W(110) (bare) against a-Si3N4 terminated by NH2 at 4.3 per nm² and NH at 4.3 per nm², initial uptake of Hf(NO3)4 after the inhibitor acetic acid (100 Pa; a layer with a one-molecule gap in each cell wherever it stays), precursor at 10 Pa by transition-state theory on r2SCAN+rVV10 (no better than guessing on published processes) (remark: this method missed its lab check on sticking probabilities; first steps on ideal surfaces, not a film's selectivity; one patch of a glass that a learned potential made; the slab has a lower form; this approach missed its lab check on selectivity; uptake on W(110) is rough) => log10 of the relative uptake rate on W(110) versus Si3N4 at 250 °C 6.0, log10 of the relative uptake rate on W(110) versus Si3N4 at 350 °C 6.2